First-principles data

With transition-state theory on rev-vdW-DF2//r2SCAN+rVV10, we obtain for the reaction SiH3(NSi2H6) → SiH3* + NSi2H6* at a full inhibitor layer of butanethiol (bound by BuSH → C4H9S* + ½ H2; 5.6 per nm²) on bare TiN(100) (1.78 nm² cell, gas at 10 Pa) (remark: not checked against measurements; from a constrained structure, not a true saddle; the final products' energy is unknown; the inhibitors move aside, over an unknown barrier; the reference layer relaxed to a lower form; with estimated vibrations) a log10 of the net rate per site in s⁻¹, ignoring competing reactions (150 °C) of -57.9, a log10 of the net rate per site in s⁻¹, ignoring competing reactions (250 °C) of -47.5 and a log10 of the net rate per site in s⁻¹, ignoring competing reactions (350 °C) of -40.4.
With transition-state theory on r2SCAN+rVV10, we obtain for the reaction C2H5S* → C2H5* + S* at a full inhibitor layer of diethyl sulfide (bound by Et2S → C2H5S* + C2H5*; 2.5 per nm²) on clean Ru(0001) surface (1.57 nm² surface unit cell) (remark: this method missed its lab check on layers' densities and losses; the loss may only thin the layer; the product can fall back, so it assumes a further step that takes 1 s; the products may lie far above their lowest places; with estimated vibrations) a log10 of the net rate per site in s⁻¹, ignoring competing reactions (150 °C) of 5.4, a log10 of the net rate per site in s⁻¹, ignoring competing reactions (250 °C) of 4.3, a log10 of the net rate per site in s⁻¹, ignoring competing reactions (350 °C) of 3.6 and a log10 of the net rate per site in s⁻¹, ignoring competing reactions (450 °C) of 3.1.
Calculations on the reaction Hf(NMe2)4 → C8H23HfN4* + H* (by C-H scission; Hf(NMe2)4 = tetrakis(dimethylamido)hafnium) at a full inhibitor layer of pentanenitrile (bound by BuCN → C5H8N* + ½ H2; 2.7 per nm²), less one molecule per cell, on clean W(110) surface (10 Pa gas pressure, 1.48 nm² cell) with transition-state theory on optB88-vdW//r2SCAN+rVV10 (remark: not checked against measurements; an unconfirmed saddle; assumes that the H is carried off; its electronic state is in doubt; other bonds change too; with estimated vibrations) yield a log10 of the net rate per site in s⁻¹, ignoring competing reactions (150 °C) of 0.9, a log10 of the net rate per site in s⁻¹, ignoring competing reactions (250 °C) of -0.6 and a log10 of the net rate per site in s⁻¹, ignoring competing reactions (350 °C) of -1.5.
Calculations on the reaction AlH3(NMe3) → AlH3* + NMe3 (AlH3(NMe3) = trihydrido(trimethylamine)aluminium) on amorphous SiO2 film surface with an areal OH density of 4.1/nm² (10 Pa gas pressure, 1.45 nm² cell) with transition-state theory on r2SCAN+rVV10 (remark: this method missed its lab check on sticking probabilities; one patch of a glass that a learned potential made; the saddle may be that of another motion; the slab has a lower form) yield a log10 of the net rate per site in s⁻¹, ignoring competing reactions (150 °C) of 0.8, a log10 of the net rate per site in s⁻¹, ignoring competing reactions (250 °C) of 1.6, a log10 of the net rate per site in s⁻¹, ignoring competing reactions (350 °C) of 1.7 and a log10 of the net rate per site in s⁻¹, ignoring competing reactions (450 °C) of 1.7.
With transition-state theory on HSE06-D3(BJ)//r2SCAN+rVV10, we obtain for the reaction C4H11O3Si* + H* → C4H10 + H2O3Si* at a full inhibitor layer of butyltrihydroxysilane (bound by Si(nBu)(OH)3 + OH* → SiC4H11O3* + H2O; 4.2 per nm²) on amorphous HfO2 film surface with an areal OH density of 6.7/nm² (1.19 nm² surface unit cell) (remark: r2SCAN+rVV10 missed its lab check on layers' densities and losses; a higher saddle may lie on the way; one patch of a glass that a learned potential made; other bonds change too; the loss may only thin the layer; with estimated vibrations) a log10 of the net rate per site in s⁻¹, ignoring competing reactions (150 °C) of -22.6, a log10 of the net rate per site in s⁻¹, ignoring competing reactions (250 °C) of -15.7, a log10 of the net rate per site in s⁻¹, ignoring competing reactions (350 °C) of -11.1 and a log10 of the net rate per site in s⁻¹, ignoring competing reactions (450 °C) of -7.7.
With transition-state theory on rev-vdW-DF2//r2SCAN+rVV10, we obtain for the reaction Ru(C5H5)* + H2 → RuH(C5H5)* + H* (with that H on an atom that held the fragment) on amorphous Ta2O5, 4.7 OH per nm², after the RuCp2 reaction O-H* + RuCp2 → O-Ru(C5H5)* + CpH (10 Pa gas pressure, 1.27 nm² cell) (remark: not checked against measurements; a bond of the adsorbed molecule is much longer than in the gas; one patch of a glass that a learned potential made; the adsorbed and transition states count from slightly different forms of the surface; the product can fall back, so it assumes a further step that takes 1 s; the slab has a lower form) a log10 of the net rate per site in s⁻¹, ignoring competing reactions (150 °C) of -12.2, a log10 of the net rate per site in s⁻¹, ignoring competing reactions (250 °C) of -11.9, a log10 of the net rate per site in s⁻¹, ignoring competing reactions (350 °C) of -11.6 and a log10 of the net rate per site in s⁻¹, ignoring competing reactions (450 °C) of -11.5.
Calculations on the reaction CH3O3S* → CH3O2S* + O* at a full inhibitor layer of methanesulfonic acid (bound by MeSO3H → CH3SO3* + ½ H2; 5.4 per nm²) on bare Cu(111) (1.48 nm² cell) with transition-state theory on r2SCAN+rVV10 (remark: this method missed its lab check on layers' densities and losses; faster ways of decomposing weren't searched; other bonds change too; the initial surface has a lower form; the product can fall back, so it assumes a further step that takes 1 s; the products may lie far above their lowest places; with estimated vibrations) yield a log10 of the net rate per site in s⁻¹, ignoring competing reactions (150 °C) of -7.5, a log10 of the net rate per site in s⁻¹, ignoring competing reactions (250 °C) of -6.0, a log10 of the net rate per site in s⁻¹, ignoring competing reactions (350 °C) of -5.1 and a log10 of the net rate per site in s⁻¹, ignoring competing reactions (450 °C) of -4.4.
With transition-state theory on optB88-vdW//r2SCAN+rVV10, we obtain for the reaction Ru(EtCp)2 → Ru(EtCp)* + EtCp* (Ru(EtCp)2 = bis(ethylcyclopentadienyl)ruthenium) at a full inhibitor layer of butanethiol (bound by BuSH → C4H9S* + H*; 4.4 per nm²) on bare NiSi(010), in the setting Pnma, whose b is the shortest axis (1.13 nm² cell, gas at 10 Pa) (remark: not checked against measurements; a structure isn't fully relaxed; a surface atom is drawn up, over an unknown barrier; from a constrained structure, not a true saddle; other bonds change too; the final products' energy is unknown; the inhibitors move aside, over an unknown barrier; the slab has a lower form; with estimated vibrations) a log10 of the net rate per site in s⁻¹, ignoring competing reactions (150 °C) of -63.8, a log10 of the net rate per site in s⁻¹, ignoring competing reactions (250 °C) of -51.9 and a log10 of the net rate per site in s⁻¹, ignoring competing reactions (350 °C) of -43.8.
With transition-state theory on optB88-vdW//r2SCAN+rVV10, we obtain for the reaction HfCl4 → HfCl3* + Cl* at a full inhibitor layer of aniline (bound by aniline → C6H6N* + H*; 3.6 per nm²) on clean CoSi2(111) terminated by a Si-Co-Si trilayer (10 Pa gas pressure, 1.10 nm² cell) (remark: not checked against measurements; from a constrained structure, not a true saddle; the product can fall back, so it assumes a further step that takes 1 s; the top may be a constrained point on the way into the layer; with estimated vibrations) a log10 of the net rate per site in s⁻¹, ignoring competing reactions (150 °C) of -14.0, a log10 of the net rate per site in s⁻¹, ignoring competing reactions (250 °C) of -13.8 and a log10 of the net rate per site in s⁻¹, ignoring competing reactions (350 °C) of -13.7.
Calculations on the reaction Ru(tmm)(CO)3 → Ru(tmm)(CO)2* + CO (Ru(tmm)(CO)3 = tricarbonyl(trimethylenemethane)ruthenium) at a full inhibitor layer of ethanol (bound by EtOH + OH* → C2H5O* + H2O; 3.4 per nm²) on amorphous MoO3 with 4.1 OH per nm² (a model of molybdenum's native oxide) (1.46 nm² cell, gas at 10 Pa) with transition-state theory on HSE06-D3(BJ)//r2SCAN+rVV10 (remark: not checked against measurements; a structure isn't fully relaxed; from a constrained structure, not a true saddle; one patch of a glass that a learned potential made; with estimated vibrations) yield a log10 of the net rate per site in s⁻¹, ignoring competing reactions (150 °C) of -15.0, a log10 of the net rate per site in s⁻¹, ignoring competing reactions (250 °C) of -12.1 and a log10 of the net rate per site in s⁻¹, ignoring competing reactions (350 °C) of -10.1.
Calculations on the reaction N-H* + Hf(NMe2)4 → N-Hf(NMe2)3* + HNMe2 (Hf(NMe2)4 = tetrakis(dimethylamido)hafnium) at a full inhibitor layer of (dimethylamino)trimethylsilane (bound by SiMe3(NMe2) + H* → SiC3H9* + C2H7N; 2.5 per nm²) on a-Si2N2O (NH2: 1.7 nm⁻², OH: 3.4 nm⁻², NH: 3.4 nm⁻²) (10 Pa gas pressure, 1.18 nm² cell) with transition-state theory on ωB97M-V//r2SCAN+rVV10 (remark: not checked against measurements; its edge-sharing tetrahedra may be unusually reactive; one patch of a glass that a learned potential made; the slab has a lower form; with estimated vibrations) yield a log10 of the net rate per site in s⁻¹, ignoring competing reactions (150 °C) of -25.4, a log10 of the net rate per site in s⁻¹, ignoring competing reactions (250 °C) of -22.3 and a log10 of the net rate per site in s⁻¹, ignoring competing reactions (350 °C) of -20.2.
With transition-state theory on rev-vdW-DF2//r2SCAN+rVV10, we obtain for the reaction [C6H6N]* + GaCl3 → Cl* + [C6H6N]GaCl2 at a full inhibitor layer of aniline (bound by aniline + OH* → C6H6N* + H2O; 4.5 per nm²) on amorphous Al2O3 film surface with an areal OH density of 7.2/nm² (10 Pa gas pressure, 1.11 nm² cell) (remark: not checked against measurements; an unconfirmed saddle; one patch of a glass that a learned potential made; the slab has a lower form; with estimated vibrations) a log10 of the net rate per site in s⁻¹, ignoring competing reactions (150 °C) of -17.9, a log10 of the net rate per site in s⁻¹, ignoring competing reactions (250 °C) of -14.9 and a log10 of the net rate per site in s⁻¹, ignoring competing reactions (350 °C) of -12.9.